Calculated properties

CuOsZr2 in P4/mmm, no. 123 by PBE (remark: without LO-TO splitting) => ω_max(Γ) 239 cm-1
NbTaNa2S6 in R3, no. 146 by AM05 => mean atomic volume 22.4 A^3/atom